Calculations on decohesion at a (110) layer of germanium atoms substituting for iron in elemental iron (Fe) (Im-3m) (4.55 Ge per nm² or 1 per 4 primitive cells of the plane, neutral cell, cut between atomic planes 1.97 Å apart) with RPBE on rescaled PBEsol geometries (remark: not checked against measurements) yield a relaxed W_sep (total for the two surfaces) of 3.65 J/m2.
With RPBE on rescaled r2SCAN geometries, we obtain for decohesion at a (111) layer of bismuth atoms substituting for copper in copper (Cu) (Fm-3m) (4.52 Bi per nm² or 1 per 4 primitive cells of the plane, neutral cell, cut between atomic planes 2.06 Å apart) (remark: not checked against measurements; the guests by themselves already part the crystal) a relaxed W_sep (total for the two surfaces) of 0.545 J/m2.
Calculations on cleavage through a sheet of La on Al sites in the (111) plane of Al (Fm-3m) (3.63 La per nm² or 1 per 4 primitive cells of the plane, neutral cell, cut between atomic planes 2.30 Å apart) with PBEsol on rescaled r2SCAN geometries (remark: not checked against measurements; the guests by themselves already part the crystal) yield a relaxed W_sep (total for the two surfaces) of 1.206 J/m2.
Calculations on cleavage along the (10-10) plane of aluminium nitride (AlN) (P63mc) (wurtzite structure, cut between atomic planes 1.79 Å apart, with Al and N outermost on both sides) with DFT (r2SCAN) (remark: not checked against measurements) yield a relaxed cleavage energy (sum over both faces, 1×1 cell) of 4.85 J/m2, a rigid W_sep (both faces together, unrelaxed) of 6.01 J/m2, a maximum traction under rigid separation of 44.5 GPa, a crack opening at the maximum of the traction–separation curve of 0.45 Å and an unrelaxed work of separation per bond broken of 2.90 eV.
With r2SCAN+rVV10 on r2SCAN geometries, we obtain for decohesion at a (110) layer of sulfur atoms substituting for molybdenum in molybdenum (Mo) (Im-3m) (3.56 S per nm² or 1 per 4 primitive cells of the plane, neutral cell, cut between atomic planes 2.23 Å apart) (remark: not checked against measurements) a relaxed W_sep (total for the two surfaces) of 5.05 J/m2.
Calculations on cleavage along the (10-10) plane of zinc metal (Zn) (P63/mmc) (cut between atomic planes 1.51 Å apart) with r2SCAN+rVV10 on r2SCAN geometries (remark: not checked against measurements; may depend on the slab's thickness) yield a relaxed cleavage energy (sum over both faces, 1×1 cell) of 2.18 J/m2.
Calculations on cleavage along the (310) plane of nickel monoaluminide (NiAl) (Pm-3m) (cut between atomic planes 0.90 Å apart, with Ni and Al outermost on both sides) with r2SCAN+rVV10 on r2SCAN geometries (remark: not checked against measurements; r2SCAN probably overstates the clean faces' magnetism) yield a relaxed cleavage energy (sum over both faces, 1×1 cell) of 5.23 J/m2, a rigid W_sep (both faces together, unrelaxed) of 5.49 J/m2 and a critical stress σ_c for rigid cleavage, estimated at the r²SCAN peak-stress opening of 29.6 GPa.
Calculations on cleavage along the (211) plane of calcium difluoride (CaF2) (Fm-3m) (fluorite-type structure, cut between atomic planes 1.11 Å apart, with Ca and F outermost on both sides) with DFT (r2SCAN) (remark: not checked against measurements; may depend on the slab's thickness) yield a relaxed cleavage energy (sum over both faces, 1×1 cell) of 1.455 J/m2.
With DFT (r2SCAN), we obtain for cleavage along the (100) plane of nickel monosilicide (NiSi) (Pnma) (MnP-type structure, axes b < a < c, cut between atomic planes 0.87 Å apart, with Ni outermost on one side and Si on the other, reconstructed in a cell of 5.56 × 6.69 Å) (remark: not checked against measurements; r2SCAN probably overstates the clean faces' magnetism) a relaxed W_sep (two-surface total, lowest-energy r2SCAN geometry found) of 4.08 J/m2.
Calculations on cleavage along the (210) plane of magnesia (MgO) (Fm-3m) (cut between atomic planes 0.94 Å apart, with Mg and O outermost on both sides) with r2SCAN+rVV10 on r2SCAN geometries (remark: not checked against measurements) yield a relaxed cleavage energy (sum over both faces, 1×1 cell) of 4.11 J/m2, a rigid W_sep (both faces together, unrelaxed) of 4.67 J/m2 and a critical stress σ_c for rigid cleavage, estimated at the r²SCAN peak-stress opening of 30.5 GPa.
With RPBE on rescaled r2SCAN geometries, we obtain for cleavage along the (100) plane of ruthenium monosilicide (RuSi) (Pm-3m) (cut between atomic planes 1.46 Å apart, with Ru outermost on one side and Si on the other) (remark: not checked against measurements; may be of another magnetic state) a relaxed cleavage energy (sum over both faces, 1×1 cell) of 5.24 J/m2, a rigid W_sep (both faces together, unrelaxed) of 5.76 J/m2 and a critical stress σ_c for rigid cleavage, estimated at the r²SCAN peak-stress opening of 37.5 GPa.
Calculations on decohesion at a (0001) layer of interstitial hydrogen atoms in cobalt metal (Co) (P63/mmc) (4.78 H per nm² or 1 per 4 primitive cells of the plane, neutral cell, cut between atomic planes 1.98 Å apart) with r2SCAN+rVV10 on rescaled PBEsol geometries (remark: not checked against measurements) yield a relaxed W_sep (total for the two surfaces) of 4.56 J/m2.